* InGaSb2 [P3m1]: PBE+D3(BJ) atomic volume 32 Å³ per atom
* In2Al3BN6 [P3m1]: r²SCAN electron effective mass m* 0.25 m_e
* spinel MgRh2O4 [Fd-3m]: PBE E_form -1.4 eV/atom
* WReSnSe₆ [Cm], -2% biaxial strain in the (001) plane: PBE+D3(BJ) mean density of states in a window of roughly ±0.2 eV centred on E_F 0.359 states/eV per atom, total energy per atom referenced to zero strain 7.084 meV atom⁻¹, ⟨σ_∥⟩ (tension positive) -2.687 GPa
* InGa₄AlAs₆ [P3m1], -1.5% uniaxial strain along [0001]: PBEsol total energy per atom referenced to zero strain 2.316 meV atom⁻¹, applied uniaxial stress (σ > 0 for tension) -2.055 GPa
* Sn₃PtS₇Se [R3m], +1% uniaxial strain along [0001]: PBEsol (remark: doubtful) electron effective mass m* 0.50 m_e
* InBi (indium bismuthide) [P4/nmm], -1.2% uniaxial strain along [001]: PBE a 4.978 angstrom, unit cell dimension c 5.026 angstrom, D_calc 8.634 g/cm3, mean NN distance 3.161 angstrom, shortest Bi–neighbor distance in the first coordination shell 3.161 angstrom, first-shell Bi bond distance (max.) 3.161 angstrom; vs observed: unstrained InBi (anti-PbO type, P4/nmm): a = 5.005, c = 4.771 Å
* Ca₂FeH₆ (calcium iron hydride) [Fm3̄m], on the lattice of Ca2OsH6: MACE-MPA-0 (machine-learned potential) G_VRH 30.97 GPa, polycrystalline Young's modulus (Hill) 71.93 GPa, elastic modulus C11 90.35 GPa, elastic modulus C12 7.95 GPa, elastic modulus C44 25.54 GPa, isotropic Poisson ratio (VRH) 0.162